1. TlAlPAs (I41md): MS-PBEl near-Fermi-level density of states (DOS, window half-width ≈ 0.2 eV) 0.337 states/eV per atom
2. TaSiP (P4/nmm): SevenNet-l3i5 (machine-learned potential) (remark: without LO-TO splitting) top zone-centre optical mode 378 cm-1
3. Ti2PdAuGa4 (Amm2): MACE-MPA-0 (machine-learned potential) (remark: doubtful: it relaxed to a cell whose proportions differ from the given one's by over 8%) lowest zone-center optical phonon frequency (negative if imaginary) 60.68 cm-1
4. wurtzite-stannite Cu2CdGeS4 (Pmn21), (010) plane strained biaxially by +1%, remaining dimensions unchanged: PBEsol strain energy per atom 1.992 meV per atom, mean in-plane stress σ_∥ (positive = tensile) 1.791 GPa
5. Al4ZrGeSe10 (Amm2): PBEsol ΔH_f -0.64 eV per atom
6. Fe3Pt2Co3 (P-4m2): EAM (force field) lowest zone-center optical phonon frequency (negative if imaginary) 92.05 cm-1
7. GdMnSi (P4/nmm): r²SCAN+SOC near-Fermi-level density of states (DOS, window half-width ≈ 0.2 eV) 0.605 states/eV per atom, maximum spin magnetic moment on a single atom 6.904 μB, maximum absolute m_orb over all atomic sites 0.017 μB
8. InGaCuO4 (R3m): HSE06 (remark: doubtful: it includes the strain energy of another functional's geometry) ΔH_f -1.42 eV per atom
9. Ga3Al2P2Sb3 (I-4m2): MACE-MPA-0 (machine-learned potential) lowest zone-center optical phonon frequency (negative if imaginary) 49.67 cm-1
10. VRu7 (Fm-3m): optB86b-vdW (remark: doubtful) near-Fermi-level density of states (DOS, window half-width ≈ 0.2 eV) 1.030 states/eV per atom
11. Al2Te2S3 (C2/m): r²SCAN+rVV10 (remark: doubtful) m_e* 0.60 m0
12. Hf2CoAl3 (P63/mmc): r²SCAN+SOC near-Fermi-level density of states (DOS, window half-width ≈ 0.4 eV) 0.610 states/eV per atom, maximum spin magnetic moment on a single atom 1.162 μB, maximum absolute m_orb over all atomic sites 0.099 μB
13. Pd4Ge (P-1): PET-OMat-S (machine-learned potential) ΔH_f -0.36 eV per atom
14. Ba2SnWS6 (Pmn21): SevenNet-l3i5 (machine-learned potential) (remark: doubtful: it relaxed to a cell whose proportions differ from the given one's by over 8%) lowest zone-center optical phonon frequency (negative if imaginary) 24.09 cm-1
15. CsMgZn3As3 (Pmm2): HSE06 calculated E_g (direct) 1.025 eV, median of the energy distribution of optical transitions 4.454 eV
16. MoPt4S6Se4 (P3m1): rev-vdW-DF2 ΔH_f -0.43 eV per atom